{"compound": "SrCaSn2O6", "space_group": "Pmn2_1, no. 31", "system": "substitutional Cl on the O site (site 4 of 4), 1 in 24", "method": "r2SCAN+rVV10", "computed max. energy gap near E_F [eV]": 2.428, "computed gap between the highest occupied and lowest unoccupied levels [eV]": 0.000}
{"compound": "Mg3La4Y", "space_group": "P4/mmm, no. 123", "system": "substitutional Sr on the La site (13-fold site), 1 in 16", "method": "PBEsol", "substitution energy E_sub [eV]": 0.35}
{"compound": "Sc8Ta", "space_group": "I4/mmm, no. 139", "system": "(001) facet, 9.0 Å film", "method": "r²SCAN", "electronic density of states near the Fermi level (within about 0.2 eV) [states/eV per atom]": 1.474}
{"compound": "CdZnS2", "space_group": "Cm", "method": "PBEsol+D3(BJ)", "electron effective mass [m_0]": 0.15}
{"compound": "Fe2Ni3", "space_group": "C2/m, no. 12", "method": "optB86b-vdW", "electronic density of states near the Fermi level (within about 0.4 eV) [states/eV per atom]": 0.998, "electron spin polarization in an energy window around E_F [%]": -55.25, "max. atomic spin moment m_s [μB]": 2.636}
{"compound": "gamma-Y2Si2O7", "system": "substitutional Sb on the Si site, 1 in 8", "method": "r2SCAN+D3(BJ)-ATM", "total spin magnetic moment of the cell [μB]": 1, "max. atomic spin moment m_s [μB]": 0.246}
{"compound": "In2Ga4P5Sb", "space_group": "Cm, no. 8", "system": "substitutional Sn on the Ga site (site 4 of 4), 1 in 12", "method": "r²SCAN", "substitution energy E_sub [eV]": 1.70}
{"compound": "A15 Mo3Ge", "system": "substitutional Nb on the Mo site, 1 in 24", "method": "r²SCAN", "electronic density of states near the Fermi level (within about 0.4 eV) [states/eV per atom]": 0.477}
{"compound": "Ba3VO5", "space_group": "I4/mcm, no. 140", "system": "substitutional K on the Ba site (10-fold site), 1 in 12", "method": "SCAN+rVV10", "computed max. energy gap near E_F [eV]": 1.751, "computed gap between the highest occupied and lowest unoccupied levels [eV]": 0.000}
{"compound": "In8TeS2Se5", "space_group": "Pm, no. 6", "method": "LDA", "electron effective mass [m_0]": 0.08}
{"compound": "Pb7S6Se", "space_group": "R-3, no. 148", "method": "HSE06", "length of lattice vector a [Å]": 11.22, "unit-cell parameter c [Å]": 10.40}
{"compound": "PtSeTe", "space_group": "C2/m, no. 12", "system": "neutral H in an interstitial position, 36-atom cell, from the pure elements", "method": "PBEsol", "E_f [eV]": 0.42}
{"compound": "KNa2P", "space_group": "Fm-3m, no. 225", "system": "(110) facet, 12.7 Å film", "method": "PET-OMat-S (machine-learned potential)", "surface energy [J/m^2]": 0.34}
{"compound": "chalcopyrite CuBSe2", "space_group": "I-42d", "system": "Cl substituting for Se, 1 in 16", "method": "r2SCAN+rVV10", "substitution energy E_sub [eV]": 0.85}
{"compound": "Hf2Ga2Al", "space_group": "Fdd2, no. 43", "system": "neutral antisite Al on the Hf sublattice, 30-atom cell", "method": "r²SCAN", "average displacement of first-nearest-neighbor atoms away from the defect site [Å]": -0.004, "largest displacement of a host atom [Å]": 0.105}
{"compound": "Sn3P4", "space_group": "R-3m, no. 166", "method": "MS-B86bl", "electronic density of states near the Fermi level (within about 0.4 eV) [states/eV per atom]": 0.234}